r²SCAN+rVV10 gives KAgPuS3 (P2_1/m) a distance between the nearest silver and sulfur atoms of 2.50 Å, a distance between the nearest plutonium and sulfur atoms of 2.65 Å and a distance between the nearest potassium and sulfur atoms of 3.24 Å.
DFT (r2SCAN) predicts that Pd4Sb (I4/m) has a distance between the nearest palladium and antimony atoms of 2.72 Å.
DFT (r2SCAN) gives Sc2Rh4GeSi (Amm2) a distance between the nearest rhodium and silicon atoms of 2.43 Å, a distance between the nearest rhodium and germanium atoms of 2.50 Å and a distance between the nearest scandium and rhodium atoms of 2.78 Å.
r²SCAN+U+rVV10 gives FeSb(PO4)2 (P2_1/m) a distance between the nearest phosphorus and oxygen atoms of 1.52 Å, a distance between the nearest iron and oxygen atoms of 1.88 Å and a distance between the nearest antimony and oxygen atoms of 1.98 Å.
DFT (r2SCAN) predicts that Na2Te4O9 (P-1) has a distance between the nearest tellurium and oxygen atoms of 1.82 Å and a distance between the nearest sodium and oxygen atoms of 2.31 Å.
DFT (r2SCAN) gives orthorhombic antiperovskite Ca3SiO (Pnma) a distance between the nearest calcium and oxygen atoms of 2.36 Å and a distance between the nearest calcium and silicon atoms of 3.10 Å.
DFT (r2SCAN) gives Ti2CuZn (P4/mmm) a distance between the nearest titanium and copper atoms of 2.64 Å and a distance between the nearest titanium and zinc atoms of 2.74 Å.
DFT (r2SCAN) gives Ta5Mo4Zn (P4/mmm) a distance between the nearest tantalum and molybdenum atoms of 2.74 Å and a distance between the nearest tantalum and zinc atoms of 2.76 Å.
r²SCAN+rVV10 gives Ti2AsSe2 (R-3m) a distance between the nearest titanium and selenium atoms of 2.56 Å and a distance between the nearest titanium and arsenic atoms of 2.57 Å.
r²SCAN+rVV10 predicts that Sr3Mg2Cu2Sb4 (P-3m1) has a distance between the nearest copper and antimony atoms of 2.64 Å, a distance between the nearest magnesium and antimony atoms of 2.81 Å and a distance between the nearest strontium and antimony atoms of 3.34 Å.
r²SCAN+rVV10 gives InSn2Te3 (P-3m1) a distance between the nearest indium and tellurium atoms of 3.13 Å and a distance between the nearest tin and tellurium atoms of 3.13 Å.
DFT (r2SCAN) predicts that ScBC (P6_3/mmc) has a distance between the nearest boron and carbon atoms of 1.68 Å and a distance between the nearest scandium and boron atoms of 2.48 Å.
DFT (r2SCAN) gives Ba2PdIn4Ga3 (P-4m2) a distance between the nearest indium and gallium atoms of 2.74 Å, a distance between the nearest palladium and indium atoms of 2.74 Å and a distance between the nearest barium and palladium atoms of 3.64 Å.
DFT (r2SCAN) predicts that SrAu3Ga3 (Pmmn) has a distance between the nearest gold and gallium atoms of 2.55 Å and a distance between the nearest strontium and gold atoms of 3.27 Å.
DFT (r2SCAN) predicts that Na3Er2BiS6 (C2/m) has a distance between the nearest erbium and sulfur atoms of 2.72 Å, a distance between the nearest bismuth and sulfur atoms of 2.81 Å and a distance between the nearest sodium and sulfur atoms of 2.86 Å.
DFT (r2SCAN) predicts that Ti5Ir6Al (Immm) has a distance between the nearest iridium and aluminum atoms of 2.59 Å and a distance between the nearest titanium and iridium atoms of 2.63 Å.